First-principles data

Compound	Space group	Case	Theory	Remark	Result
Ir	Fm-3m	interstitial H at the intrinsic stacking fault on (111)	PBEsol on r²SCAN geometries	not checked against measurements	segregation energy for the most stable site in the planar fault, with negative values meaning binding 0.009 eV
cubic silicon carbide	F-43m	substitutional Hf solute on the Si site at a coherent (111) twin boundary, rotation twin, q = 0	PBEsol on r²SCAN geometries	not checked against measurements	E_seg at the site nearest the fault plane, negative for binding 0.044 eV; ΔE_seg (most favorable site near the fault, negative = segregation favored) -0.140 eV
GaN	P63mc	Be on Ga's site at the extrinsic stacking fault on (0001), charge -1	PBEsol on r²SCAN geometries	not checked against measurements	dopant segregation energy at the site closest to the fault plane, taken from the side of the polar fault with the lower dopant energy, negative values meaning segregation is favored 0.180 eV; dopant segregation energy at the most favorable site near the fault, taken from the side of the polar fault with the lower dopant energy, negative values meaning segregation is favored 0.018 eV
one iodine atom incorporated in MnP-type RhSi at the silicon lattice site 1.4 Å below the (011) surface terminated by silicon	-	unit cell with b < a < c	rev-vdW-DF2	this method missed its lab check on pure metals; metastable, as the impurity lies over 1 eV lower away from the site; reference state: a whole plane shifted sideways, so it may depend on the slab's size	energy of segregation from the corresponding site 4.2 Å deep to this site (negative if favorable) -0.13 eV
hexagonal ruthenium	P63/mmc	substitutional Sn solute on the Ru site at a coherent (10-12) twin boundary	PBEsol on r²SCAN geometries	not checked against measurements; the reference site may not be converged	E_seg at the tighter in-plane site of the fault, negative for binding -0.074 eV; ΔE_seg (most favorable site near the fault, negative = segregation favored) -0.513 eV
Cu	Fm-3m	Pt on Cu's site at the intrinsic stacking fault on (111)	RPBE on r²SCAN geometries	not checked against measurements	E_seg at the site nearest the fault plane, negative for binding 0.009 eV; ΔE_seg (most favorable site near the fault, negative = segregation favored) -0.005 eV
cubic platinum	Fm-3m	Pt-site Li at the energy barrier top for 1/6[11-2] shear on (111)	r2SCAN	not checked against measurements	E_seg at the site nearest the fault plane, negative for binding 0.073 eV; ΔE_seg (most favorable site near the fault, negative = segregation favored) -0.044 eV; change in fault energy per 1% of sites, estimated for a dilute random solid solution -4.1 mJ/m²
arsenic replacing one silicon atom in the topmost atomic plane of the cobalt/silicon-terminated (100) surface of CoSi	-	-	RPBE on rescaled rev-vdW-DF2 geometries	the same calculation in rev-vdW-DF2 missed its lab check on pure metals	energy of segregation from the corresponding site 4.4 Å deep to this site (negative if favorable) -1.53 eV
cubic gallium phosphide	F-43m	In_Ga at the (111) intrinsic stacking fault, in the q = 0 charge state	r²SCAN (VASP)	not checked against measurements	E_seg at the site nearest the fault plane, negative for binding -0.043 eV; change in the fault energy per 1% of sites (of the Ga sites, estimated for a dilute random solution) -0.4 mJ/m²
cubic zinc selenide	F-43m	substitutional Sc solute on the Zn site at a coherent (111) twin boundary, rotation twin, q = +1	r2SCAN	not checked against measurements	dopant segregation energy at the site closest to the fault plane, taken from the side of the polar fault with the lower dopant energy, negative values meaning segregation is favored -0.020 eV; dopant segregation energy at the most favorable site near the fault, taken from the side of the polar fault with the lower dopant energy, negative values meaning segregation is favored -0.039 eV
single F-for-Ni substitution in the outermost atomic layer of the Ni-terminated (100) facet of δ-Ni2Si	-	indexed with b < a < c, F off-site after relaxation	BEEF-vdW on rescaled rev-vdW-DF2 geometries	the same calculation in rev-vdW-DF2 missed its lab check on pure metals	energy of segregation from the corresponding site 4.4 Å deep to this site (negative if favorable) -3.93 eV
cubic indium phosphide	F-43m	As substituting for In at the (110) antiphase boundary, with an in-plane translation away from the ideal structure, q = 0	r2SCAN	not checked against measurements	E_seg at the site nearest the fault plane, negative for binding -0.609 eV
cubic zinc telluride	F-43m	Cu_Zn at the (111) intrinsic stacking fault, in the q = -1 charge state	r2SCAN	not checked against measurements	dopant segregation energy at the site closest to the fault plane, taken from the side of the polar fault with the lower dopant energy, negative values meaning segregation is favored 0.032 eV; dopant segregation energy at the most favorable site near the fault, taken from the side of the polar fault with the lower dopant energy, negative values meaning segregation is favored 0.015 eV
Ta	Im-3m	Ni on Ta's site at the coherent twin boundary on (112), after sliding sideways from the ideal structure	PBEsol on r²SCAN geometries	not checked against measurements	E_seg at the site nearest the fault plane, negative for binding -0.032 eV
Zr	P63/mmc	Te on Zr's site at the I2 stacking fault on (0001)	RPBE on r²SCAN geometries	not checked against measurements	E_seg at the site nearest the fault plane, negative for binding -0.454 eV
hexagonal zinc oxide	P63mc	Cu interstitial at the (10-10) IDB* inversion domain boundary, in the q = +1 charge state	HSE06 on r²SCAN geometries	not checked against measurements	segregation energy for the most stable site in the planar fault, with negative values meaning binding -0.906 eV
hexagonal aluminum nitride	P63mc	arsenic on the aluminum site at the (10-10) inversion domain boundary (IDB*), in the q = 0 charge state	r2SCAN	not checked against measurements	E_seg at the site nearest the fault plane, negative for binding -0.138 eV
TiSi2	Fddd	Sb on Si's site at the stacking fault on (001), with a shift of 1/4[110], axes b < a < c	r2SCAN	not checked against measurements	E_seg at the site nearest the fault plane, negative for binding -0.155 eV
Ag	Fm-3m	V on Ag's site at the top of the slip by 1/6[11-2] on (111)	RPBE on r²SCAN geometries	not checked against measurements	E_seg at the site nearest the fault plane, negative for binding 0.034 eV; ΔE_seg (most favorable site near the fault, negative = segregation favored) 0.000 eV
cubic gallium arsenide	F-43m	B_Ga at the (111) intrinsic stacking fault, in the q = 0 charge state	PBEsol on rescaled r²SCAN geometries (VASP)	not checked against measurements	E_seg at the site nearest the fault plane, negative for binding 0.031 eV; ΔE_seg (most favorable site near the fault, negative = segregation favored) -0.011 eV
Pt in place of one Al atom in the top plane of the Al/Co-terminated CoAl(110) surface	-	-	BEEF-vdW on rescaled rev-vdW-DF2 geometries	the same calculation in rev-vdW-DF2 missed its lab check on pure metals; reference state: run without spin, though it may be magnetic	energy of segregation from the corresponding site 4.1 Å deep to this site (negative if favorable) -0.84 eV
Re	P63/mmc	Cd on Re's site at the I2 stacking fault on (0001)	r2SCAN	not checked against measurements; the reference site may not be converged	E_seg at the site nearest the fault plane, negative for binding -0.025 eV; ΔE_seg (most favorable site near the fault, negative = segregation favored) -0.054 eV
Si	P63/mmc	interstitial Cu at the I3 (T2) stacking fault on (0001), charge +1	PBEsol on rescaled r²SCAN geometries (VASP)	not checked against measurements	segregation energy E_seg for the most favourable site at or adjacent to the fault (negative for binding) -0.090 eV
cubic nickel monoaluminide	Pm-3m	Co substituting for Ni at the (112) antiphase boundary, rigid-body shift (1/2)[11-1]	r2SCAN	not checked against measurements	E_seg at the site nearest the fault plane, negative for binding 0.178 eV; ΔE_seg (most favorable site near the fault, negative = segregation favored) -0.013 eV
cubic aluminum phosphide	F-43m	Sb_P at the (111) intrinsic stacking fault, in the q = 0 charge state	r²SCAN (VASP)	not checked against measurements	E_seg at the site nearest the fault plane, negative for binding -0.023 eV
cubic molybdenum	Im-3m	substitutional Al solute on the Mo site at a coherent (112) twin boundary	r2SCAN	not checked against measurements	E_seg at the site nearest the fault plane, negative for binding 0.037 eV; ΔE_seg (most favorable site near the fault, negative = segregation favored) -0.027 eV
GaSb	F-43m	Cd on Ga's site at the intrinsic stacking fault on (111), charge -1	r2SCAN	not checked against measurements	dopant segregation energy at the site closest to the fault plane, taken from the side of the polar fault with the lower dopant energy, negative values meaning segregation is favored -0.012 eV
molybdenum incorporated at one Sc lattice site 2.6 Å beneath the ScSi(010) surface (Sc-terminated)	-	axes c < a < b	BEEF-vdW on rescaled rev-vdW-DF2 geometries	the same calculation in rev-vdW-DF2 missed its lab check on pure metals; run without spin, though it may be magnetic; reference state: run without spin, though it may be magnetic	energy of segregation from the corresponding site 4.8 Å deep to this site (negative if favorable) 0.16 eV
cubic germanium	Fd-3m	Pb_Ge at the ESF on the (111) plane, in the q = 0 charge state	r²SCAN (VASP)	not checked against measurements	E_seg at the site nearest the fault plane, negative for binding -0.003 eV; ΔE_seg (most favorable site near the fault, negative = segregation favored) -0.048 eV; change in fault energy per 1% of sites, estimated for a dilute random solid solution -0.9 mJ/m²
cubic rhodium	Fm-3m	Be_Rh at the (111) intrinsic stacking fault	r2SCAN	not checked against measurements	E_seg at the site nearest the fault plane, negative for binding -0.183 eV
cubic boron nitride	F-43m	Mn_B at the (111) intrinsic stacking fault, in the q = -1 charge state	HSE06 on r²SCAN geometries	not checked against measurements	dopant segregation energy at the site closest to the fault plane, taken from the side of the polar fault with the lower dopant energy, negative values meaning segregation is favored -0.340 eV
cubic scandium trialuminide	Pm-3m	substitutional Co solute on the Sc site at a coherent (111) twin boundary	PBEsol on r²SCAN geometries	not checked against measurements; the reference site may not be converged; the guest's magnetic state differs between sites; a lower structure may be missing; this method finds another magnetic state	E_seg at the site nearest the fault plane, negative for binding -0.073 eV; ΔE_seg (most favorable site near the fault, negative = segregation favored) -0.239 eV